Calculated properties

compound, space group, case, theory, result
PtAuPd2Zn4, Pmmm, -, PBEsol, formation energy per atom -0.49 eV/atom
HfSnO4, R-3m, -, HSE06@PBE, calculated min. direct gap 4.532 eV
YScO3, R-3c, -, r²SCAN, volume per atom 12.4 Å³/atom
LuInGa2O6, R3, -1.6% biaxial strain in the (0001) plane, revPBE+D3(BJ), calculated min. direct gap 2.778 eV